crystal, system, method, remark, result
gas-phase abstraction Ru(acac)2(CO)2 + CH3 → Ru(CH3C(O)CHC(CH2)O)(acac)(CO)2 + CH4, acac: acetylacetonate, PW6B95-D3(BJ)//ωB97X-D3(BJ), the same calculation in ωB97M-V missed its lab check on transition metals' reaction enthalpies, enthalpy of reaction at 298 K -51.1 kJ/mol
reaction of Ta(NH₂)₂Cl₃ with NH₃ to form Ta(NH₂)₃Cl₂ and HCl in the gas phase, -, ωB97M-V//ωB97X-D3(BJ), this method missed its lab check on transition metals' reaction enthalpies, "enthalpy of reaction at 298 K 53.6 kJ/mol; reaction Gibbs free energy (T = 100 °C, p = 1 bar) 55.7 kJ/mol; reaction Gibbs free energy (T = 200 °C, p = 1 bar) 55.8 kJ/mol; reaction Gibbs free energy (T = 300 °C, p = 1 bar) 55.8 kJ/mol; reaction Gibbs free energy (T = 400 °C, p = 1 bar) 55.5 kJ/mol"
"gas-phase protonolysis of CpRu(CO)2Et by CH₃SH, giving Ru(C₂H₅)(CH₃S)(CO)₂ and CpH", -, ωB97M-V//ωB97X-D3(BJ), this method missed its lab check on transition metals' reaction enthalpies, "enthalpy of reaction at 298 K 140.1 kJ/mol; reaction Gibbs free energy (T = 100 °C, p = 1 bar) 134.5 kJ/mol; reaction Gibbs free energy (T = 200 °C, p = 1 bar) 133.0 kJ/mol; reaction Gibbs free energy (T = 300 °C, p = 1 bar) 131.7 kJ/mol; reaction Gibbs free energy (T = 400 °C, p = 1 bar) 130.4 kJ/mol"
the gas-phase reaction Hf(CH3O)(MeCp)2(CH3) + cyclo[OSiH2OSiH2OSiH2] → Hf(OSiH2OSiH2OSiH2CH3)(CH3O)(MeCp)2, second reactant: a molecular model of a siloxane ring of three Si; surface modeled: silica, PBE0-D3(BJ)//ωB97X-D3(BJ), not checked against measurements, enthalpy of reaction at 298 K -108.0 kJ/mol